Within r²SCAN+rVV10, O3 on clean MgO(100) (associative (non-dissociative) adsorption at 0.71 nm⁻²) (remark: the gap nearly closes, so it's sensitive to the cell and method) is found to have a slab deformation energy of 0.08 eV, a deformation energy of the adsorbate of 0.05 eV, an interaction energy of the strained adsorbate and surface in the distortion/interaction analysis of -1.05 eV, a nonlocal correlation contribution to the adsorption energy (dispersion) of -0.16 eV, an adsorption-induced change in zero-point energy of 0.04 eV and a top harmonic vibrational wavenumber of the adsorbate of 1112 cm-1. Within RPBE//r²SCAN+rVV10, the reaction OH(surface) + HF(g) → F(surface) + H2O(g) on a-InGaZnO4 with surface OH (rearranged structure) after OH → F exchange at 0.9 sites/nm² (surface unit cell of 1.16 nm²) (remark: not checked against measurements; one patch of a glass that a learned potential made) is found to have a mean energy of reaction for building up this coverage from zero of -0.48 eV. Within HSE06 on r²SCAN+rVV10 geometries, Ge-for-Al substitution at the (11-20) 180° domain wall of wurtzite-structure AlN (armchair IDB, q = +1, 107 Å² of boundary per defect) (remark: not checked against measurements; uncorrected for its images' field, which can attract the wall) is found to have an E_b to the domain wall (positive if attractive) of -0.008 eV and a magnitude of the defect energy difference between the two domains of 0.000 eV. Within r²SCAN ΔSCF on r²SCAN+rVV10 geometries, a C atom (in C13H17HfO; bonded to 3 H and O) of the adsorbed product of the step O-H* + Hf(MeCp)2Me(OMe) → O-Hf(MeCp)2(OMe)* + CH4 on hydroxylated (-111) face of monoclinic-phase HfO2 bearing 2.3 terminal and 2.3 bridging OH groups per square nanometer (areal coverage of 0.76 per square nanometer) (remark: not checked against measurements; the product may have lower forms) is found to have a core-level C 1s binding-energy shift (relative to C bonded to 3 H and O in gaseous Hf(MeCp)2Me(OMe)) of -0.42 eV, an initial-state part of the C 1s shift (relative to C bonded to 3 H and O in gaseous Hf(MeCp)2Me(OMe)) of 0.79 eV and a final-state (screening) part of the C 1s shift (relative to C bonded to 3 H and O in gaseous Hf(MeCp)2Me(OMe)) of -1.21 eV. SiMe3F adsorbed on a free monolayer of MoS2 (associative (non-dissociative) adsorption at 0.72 nm⁻²) was studied in RPBE-D3//r²SCAN+rVV10 (remark: not checked against measurements), where its E_ads (negative for stable adsorption) equals -0.37 eV. Within r²SCAN on r²SCAN+rVV10 geometries, a Hf atom (in Cl2HHfO2; bonded to 2 O and 2 Cl, and to 2 O of the surface) of the adsorbed product of the step O-HfCl3* + H2O2 → O-HfCl2(OOH)* + HCl (earlier: HfCl4 binds at O-H and loses Cl as HCl) on α-cristobalite SiO2(101) with 4.9 single silanols per nm² (coverage 0.61 per nm²) (remark: the product may have lower forms) is found to have a Hf Bader charge (ground state) of 2.53 e, a final-state Bader charge of Hf, including the core-hole charge of 2.62 e and an adsorbate's uptake of Bader electrons in response to core ionisation (overstates the charge transfer) of 0.31. Within PBEsol on r²SCAN+rVV10 geometries, perovskite-type SrTiO3 in which zirconium replaces 1 of the titanium atoms in 4 formula units ((111) film clamped to the lattice of SrRuO3, space group P1, pseudocubic axes a ≤ b ≤ c) (remark: not checked against measurements; for one orientation of the dopants) is found to have a mean Born effective charge Z*_aa of Sr of 2.49 e, an average Born effective charge of Sr along the b axis of 2.51 e, a mean Z*_cc(Sr) of 2.60 e, a mean Born effective charge Z*_aa of Zr of 6.50 e, an average Born effective charge of Zr along the b axis of 6.48 e and a mean Z*_cc(Zr) of 6.59 e. a single Mo adatom on Mo(110) under 3% biaxial compressive strain was studied in r²SCAN+rVV10 (remark: this method missed its lab check on metal adatoms), where its E_ads (vs. isolated atom, negative = bound) equals -4.738 eV. One NH3 molecule in amorphous hydrogenated silicon nitride (SiN:H) with 20 atomic percent hydrogen (simulation cell Si44N62H26) (site of lowest insertion energy in one supercell, nearest atom of the unperturbed glass 1.89 Å from its center, tightest contact H–N 1.78 Å) was studied in PBE0-D3(BJ) on r²SCAN+rVV10 geometries (remark: not checked against measurements; the glass is a bond-switching model; for the intact gas, which may also react with the glass), where its incorporation energy E_inc (free-gas reference, negative means bound) equals -1.01 eV. a zero-bias MIM junction of FE Hf0.5Zr0.5O2(001) (Pca2_1) with Ta(110) on both sides (8 cation planes thick, ordered alloy, bcc Ta strained to fit the film, abrupt single-domain model, polarization counted from cubic fluorite, planes counted from the interface that the polarization points away from) was studied in r²SCAN+rVV10 (remark: not checked against measurements), where its g(E_F) for cation layer 1 equals 0.14 per eV per cation, its g(E_F) for cation layer 2 equals 0.0085 per eV per cation, its g(E_F) for cation layer 3 equals 0.00053 per eV per cation, its g(E_F) for cation layer 4 equals 5e-05 per eV per cation, its g(E_F) for cation layer 5 equals 8.2e-05 per eV per cation and its g(E_F) for cation layer 6 equals 0.0011 per eV per cation. Within ωB97M-V//ωB97X-D3(BJ), the gas-phase dissociation Hf(NMe2)3(OMe) → Hf(NMe2)2(OMe) + NMe2 (remark: not checked against measurements) is found to have a bond dissociation energy at 0 K of 4.10 eV. A Ga atom (bonded to 3 C, and to O of the surface) of intact adsorbed GaEt3 on Si(100)-(2×1), with one OH and one H on each dimer, and every OH on the same side of the row (coverage 0.85 per nm²) was studied in r²SCAN+rVV10, where its distance from Ga to its nearest bonded C neighbour equals 1.98 Å, its longest Ga–C bond length equals 2.00 Å, its gallium–oxygen bond distance to the surface equals 2.16 Å and its height h above the top non-H atom of the adsorbate-free slab equals 1.7 Å.